## Rb2TmYSe4 (space group P2/m)
r2SCAN+rVV10 results
closest Tm–Se contact distance: 2.84 Å
closest Y–Se contact distance: 2.88 Å
closest Rb–Se contact distance: 3.38 Å

## Mg2CrPd9 (space group P4/mmm)
r2SCAN results
closest Cr–Pd contact distance: 2.75 Å
Pd–Pd nearest-neighbor distance: 2.75 Å
closest Mg–Pd contact distance: 2.77 Å

## Cl$_{8}$Fe$_{2}$KNi (space group C2/m)
r2SCAN+U+rVV10 results
closest Fe–Cl contact distance: 2.22 Å
closest Ni–Cl contact distance: 2.37 Å
closest K–Cl contact distance: 3.15 Å

## In$_{2}$O$_{7}$Rh$_{2}$ (space group Fd-3m)
r2SCAN results
closest Rh–O contact distance: 1.96 Å
closest In–O contact distance: 2.15 Å

## AcK$_{3}$O$_{6}$Sb$_{2}$ (space group P-3m1)
r2SCAN results
closest Sb–O contact distance: 1.94 Å
closest Ac–O contact distance: 2.46 Å
closest K–O contact distance: 2.90 Å

## Ca$_{2}$Ga$_{3}$GeNi$_{4}$ (space group P-4m2)
r2SCAN results
closest Ni–Ga contact distance: 2.38 Å
closest Ni–Ge contact distance: 2.40 Å
closest Ca–Ni contact distance: 3.15 Å

## Ni$_{2}$SbSnTi$_{2}$ (space group I-42d)
r2SCAN results
closest Ni–Sb contact distance: 2.54 Å
closest Ti–Ni contact distance: 2.56 Å
closest Ni–Sn contact distance: 2.57 Å

## CsH2F3 (space group P212121)
r2SCAN results
closest H–F contact distance: 1.00 Å
closest Cs–F contact distance: 2.98 Å

## CuNiO$_{2}$ (space group P6$_{3}$/mmc)
r2SCAN+U results
closest Cu–O contact distance: 1.82 Å
closest Ni–O contact distance: 1.97 Å

## GeLa$_{4}$P$_{2}$S (space group P2/m)
r2SCAN+rVV10 results
closest La–P contact distance: 3.00 Å
closest La–Ge contact distance: 3.04 Å
closest La–S contact distance: 3.04 Å

## In$_{2}$PtSc$_{3}$ (space group Cmmm)
r2SCAN results
closest Sc–Pt contact distance: 2.71 Å
closest Sc–In contact distance: 2.96 Å

## LiAg2PSe4 (space group I-4)
r2SCAN results
closest P–Se contact distance: 2.23 Å
closest Li–Se contact distance: 2.52 Å
closest Ag–Se contact distance: 2.62 Å